crystal, case, theory, remark, result
"initially bare TiN(100), then modified (N replaced by 2 O: 11.2 per nm²)", "recoil ejection of TiO from the surface, kick along the outward normal to the group TiO as a whole with ligands that it shared with its neighbours, which has 4 Ti-O and 2 O-Ti bonds to the surface and whose Ti lies 0.44 Å below the highest atom, 0.71 nm² cell at 0 K, one trajectory after a recoil of 11.08 eV", r2SCAN molecular dynamics, -, "max atomic displacement (slab atoms, at the time of TiO escape) 1.40 Å"
"HfO₂(1̄11) (monoclinic), bare slab with 10.7 HCl per nm² added", "recoil ejection of HCl from the surface, single-trajectory MD, 0.4301 eV outward-normal recoil of the intact HCl, which has no covalent bonds to the surface and its Cl 2.95 Å below the highest atom, 1.31 nm² cell, 0 K", r2SCAN molecular dynamics, "may be off, as the trajectory didn't conserve energy well", "max atomic displacement (slab atoms, at the time of HCl escape) 0.22 Å"
"initially bare Cu(100), then modified (added Cl: 7.9 per nm²)", "recoil ejection of CuCl from the surface, kick along the outward normal to the group CuCl as a whole with ligands that it shared with its neighbours, which has 8 Cu-Cu, 1 Cu-Cl and 3 Cl-Cu bonds to the surface and whose Cu lies 1.66 Å below the highest atom, 1.01 nm² cell at 0 K, one trajectory after a recoil of 6.533 eV", r2SCAN molecular dynamics, -, "max atomic displacement (slab atoms, at the time of CuCl escape) 2.83 Å"
slab of Si(100)-(2×1) with each dimer atom capped by one Cl and 0.8 caps per nm² subsequently exchanged for F, "recoil ejection of SiF from the surface, COM kick to SiF along the outward normal, E_recoil = 8.288 eV, 3 Si-Si bonds to slab, group's Si at depth 1.95 Å from topmost atom, A_cell = 1.18 nm², T = 0 K, one run", r2SCAN molecular dynamics, -, "max atomic displacement (slab atoms, at the time of SiF escape) 0.88 Å"
"SiO₂ α-quartz (0001) with 9.7 Q2 silanols per nm², subsequently modified by adding 4.2 HCl per nm²", "recoil ejection of HCl from the surface, single-trajectory MD, 0.381 eV outward-normal recoil of the intact HCl, which has no covalent bonds to the surface and its H 0.93 Å below the highest atom, 1.44 nm² cell, 0 K", r2SCAN molecular dynamics, "may be off, as the trajectory didn't conserve energy well", "max atomic displacement (slab atoms, at the time of HCl escape) 1.27 Å"